Task: estimate the GGA-PBEsol result for Pd3Ag (Pm-3m) (remark: without LO-TO splitting).
Answer: highest Γ-point phonon frequency 220 1/cm

Task: estimate the SCAN+rVV10 result for SrPdO$_{3}$ (No. 182).
Answer: volume 15 A^3/atom

Task: estimate the PBEsol+DMFT result for WNbS2Se2 (P-6m2).
Answer: maximum dynamically screened moment of a d shell in the paramagnetic state 0.245 μB, instantaneous d-shell moment (maximum over sites) 1.707 μB and mass enhancement m*/m 1.132

Q: What does r2SCAN meta-GGA give for Ti2TaW5 (C2/m)?
A: The ΔH$_{f}$ is 0.0 eV atom⁻¹.

Q: What does GGA-PBEsol give for BeSiSb2 (I-42d)?
A: The ΔH$_{f}$ is 0.1 eV atom⁻¹.

Task: estimate the MVS result for IBr$_{3}$Cl$_{4}$ (No. 6) (remark: doubtful).
Answer: m$_{e}$* 2.53 m₀

Task: estimate the GGA-PBEsol result for CsNaS (No. 129).
Answer: calculated smallest direct gap 2.666 eV

Q: What does rMS-RPBEl give for CdO$_4$S (#31) (lattice fixed to that of MgSO$_4$)?
A: The calculated energy gap is 4.5 eV.

Task: estimate the HSE06 hybrid DFT result for CuPt$_{4}$ (No. 69).
Answer: calculated energy gap 0.0 eV

Task: estimate the GLLB-SC result for RhAsS (No. 198).
Answer: calculated smallest direct gap 2.021 eV

Task: estimate the optB88-vdW result for Sr2CdAsSb (Cmc21) (+1% biaxial strain in the (010) plane).
Answer: calculated smallest direct gap 0.320 eV

Task: estimate the r2SCAN meta-GGA result for PdNiP (P-62m) (on the lattice of FeNiP) (remark: without LO-TO splitting).
Answer: highest Γ-point phonon frequency 419 1/cm

Q: What does GGA-PBEsol give for BaBi$_{2}$S$_{3}$O$_{3}$ (No. 8)?
A: The B$_{0}$ is 54 GPa.

Q: What does vdW-DF3-opt1 give for ZnAlBO4 (I-4) (+1.6% biaxial strain in the (001) plane)?
A: The E$_{strain}$ is 2.742 meV/atom and the average in-plane stress (σ$_{xx}$ + σ$_{yy}$)/2 (tensile > 0) is 2.909 GPa.

Task: estimate the SevenNet-l3i5 (machine-learned potential) result for MgZn$_{4}$Se$_{2}$Te$_{3}$ (No. 119) (-2.4% strain applied along the [001] axis).
Answer: E$_{strain}$ 1.325 meV/atom and longitudinal stress in uniaxial tension (+) or compression (−) -0.606 GPa

Q: What does PBE0-1/3 give for CdZn4STe4 (I-4)?
A: The calculated smallest direct gap is 3.260 eV, the arithmetic mean of the Voigt and Reuss shear moduli is 24.13 GPa, the VRH-averaged elastic modulus E is 62.69 GPa, the elastic modulus C$_{11}$ is 79.00 GPa, the elastic modulus C$_{12}$ is 35.27 GPa and the elastic modulus C$_{13}$ is 41.59 GPa.

Q: What does HSE06+D3 give for PCl$_{3}$ (phosphorus trichloride) (No. 173) (under an applied pressure of 1 GPa)?
A: The lowest zone-centre optic mode frequency (negative when imaginary) is 48.84 1/cm.

Task: estimate the PBEsol+DMFT result for CaNbP (P4/nmm) (on the lattice of CaZrP).
Answer: calculated energy gap 0.0 eV

Task: estimate the r2SCAN meta-GGA result for PbWF6 (R-3) (remark: without LO-TO splitting).
Answer: highest Γ-point phonon frequency 568 1/cm

Q: What does GGA-PBEsol give for PtNiAgAl$_{3}$ (No. 99)?
A: The B$_{0}$ is 151 GPa.

Q: What does r2SCAN meta-GGA give for Li$_{2}$RbAs (Fm$\bar{3}$m, #225)?
A: The m$_{e}$* is 0.49 m₀.

Task: estimate the GGA-PBEsol result for Li$_{4}$HgSb$_{2}$ (No. 166) (remark: doubtful).
Answer: ε$_{s}$ 12

Task: estimate the HSE06 hybrid DFT result for MgPb$_{2}$Sn$_{2}$Se$_{5}$ (No. 160).
Answer: ΔH$_{f}$ -0.6 eV atom⁻¹

Q: What does GGA-PBEsol give for Zr$_{2}$VFe$_{3}$ (No. 166)?
A: The ΔH$_{f}$ is -0.3 eV atom⁻¹.

Q: What does SevenNet-l3i5 (machine-learned potential) give for BaCaPt$_{2}$O$_{6}$ (No. 38)?
A: The ΔH$_{f}$ is -1.4 eV atom⁻¹.

Task: estimate the HISS result for InAl$_{5}$As$_{3}$P$_{3}$ (No. 156).
Answer: m$_{e}$* 0.32 m₀

Q: What does r2SCAN meta-GGA give for SrCaAu$_{2}$Ga$_{2}$ (No. 164) (+0.75% strain applied along the [1$\bar{1}$00] axis)?
A: The volume is 23 A^3/atom.

Task: estimate the r2SCAN meta-GGA result for Mg$_{4}$TeSe$_{3}$ (No. 221) (biaxial ε$_{∥}$ = -2%, (111) plane).
Answer: volume 21 A^3/atom

Q: What does r2SCAN+rVV10 give for TiPtS2Se2 (P-3m1)?
A: The ΔH$_{f}$ is -0.9 eV atom⁻¹.

Q: What does r2SCAN+D3(BJ) give for stibnite-type bismuth sulfide (-1.6% strain applied along the [001] axis) (remark: without LO-TO splitting)?
A: The highest Γ-point phonon frequency is 306 1/cm.

Q: What does r2SCAN meta-GGA give for PbGa$_{2}$MgN$_{4}$ (I$\bar{4}$2m, #121)?
A: The m$_{h}$* (harmonic average over directions) is 0.291 m₀.

Q: What does GGA-PBEsol give for ScIrPtSn (No. 119)?
A: The elastic modulus C$_{13}$ is 147.1 GPa, the elastic modulus C$_{33}$ is 297.6 GPa, the elastic modulus C$_{44}$ is 73.59 GPa, the direction-averaged ω$_{p}$ is 2.193 eV, the intraband plasma frequency ω$_{p}$ (E ∥ ab) is 1.663 eV and the unscreened plasma frequency along c is 2.983 eV.